| Compound | Space group | Theory | Formation energy [eV/atom] |
|---|---|---|---|
| ZrSiNbN3 | P3m1 | DFT (PBEsol) | -1.05 |
| mercury(II) molybdate | C2/c | DFT (PBEsol) | -1.48 |